{"formula": "Ni6In2N", "sg": "#225", "xc": "MACE-MPA-0 (machine-learned potential)", "longitudinal sound speed in the polycrystalline material [km s⁻¹]": 4.973, "aggregate shear-wave velocity V_S [km s⁻¹]": 2.468, "θ_D from elastic constants [K]": 357.6}
{"formula": "Ga2TeS", "sg": "P63mc", "case": "sheet, 1 layer", "xc": "rSCAN", "theoretical smallest direct gap [eV]": 1.352}
{"formula": "TiNi9Sb2", "sg": "#123", "case": "neutral Ni-site vacancy (site 3 of 4), 48-atom cell", "xc": "r2SCAN meta-GGA", "average displacement of first-nearest-neighbor atoms away from the defect site [angstrom]": -0.008, "largest displacement of a host atom [angstrom]": 0.064}
{"formula": "ordered Zr0.5Ti0.5MoC2", "sg": "#12", "case": "(010) surface plane, 6.2 Å film", "xc": "r2SCAN meta-GGA", "mean nearest-neighbour distance [angstrom]": 2.038, "height difference between the highest and lowest nuclei in the film [angstrom]": 4.726, "minimum distance between any two atoms [angstrom]": 1.949}
{"formula": "ordered CaAl0.25Ga0.75AsO", "sg": "#8", "xc": "MACE-MPA-0+D3(BJ) (machine-learned potential)", "aggregate shear-wave velocity V_S [km s⁻¹]": 2.914, "θ_D from elastic constants [K]": 365.4}
{"formula": "AgCuTl2Cl6", "sg": "#139", "xc": "DFT (PBEsol)", "remark": "without LO-TO splitting", "highest phonon wavenumber at q = 0 (without LO–TO splitting) [cm⁻¹]": 303}
{"formula": "Sr2SnO4", "sg": "#64", "case": "In atom occupying a Sn lattice site, 1 in 4", "xc": "r²SCAN+rVV10", "M_tot per cell [Bohr magnetons]": 1, "largest atomic spin magnetic moment [Bohr magnetons]": 0.226}
{"formula": "V5Al3", "sg": "#119", "xc": "PET-OMAD-S (machine-learned potential)", "lowest optical phonon frequency at Γ (imaginary shown as negative) [cm⁻¹]": 158.3}
{"formula": "AlTe", "case": "2D sheet", "xc": "r2SCAN meta-GGA", "lattice constant a [angstrom]": 4.106, "unit cell dimension b [angstrom]": 23.75, "mean nearest-neighbour distance [angstrom]": 2.610, "distance between the outermost atomic planes [angstrom]": 5.639, "mean interatomic distance between tellurium and its 3 nearest neighbouring atoms [angstrom]": 2.683}
{"formula": "TiMo3S2Se6", "sg": "#8", "case": "Bi atom occupying a S lattice site (next to 1 Mo and 2 Ti), 1 in 4", "xc": "rVV10", "electronic DOS in a window of about ±0.4 eV centered on the Fermi energy [states/eV per atom]": 0.341}
{"formula": "Ta8Rh", "case": "(110) slab, about 14 Å thick", "xc": "DFT (PBEsol)", "vacuum work function [eV]": 4.9}
{"formula": "MgLi2SiSe4", "sg": "#121", "xc": "PET-OMat-S (machine-learned potential)", "stiffness matrix element C44 [GPa]": 18.10, "frequency of the highest optical mode at Γ in the computed cell [cm⁻¹]": 428.9, "ν_H": 0.299, "longitudinal sound speed in the polycrystalline material [km s⁻¹]": 4.159, "aggregate shear-wave velocity V_S [km s⁻¹]": 2.227, "θ_D from elastic constants [K]": 257.0}